* SrPbCl4(11-20) in R-3m, film 10.0 angstroms in thickness: PBE surface energy 0.16 J/m2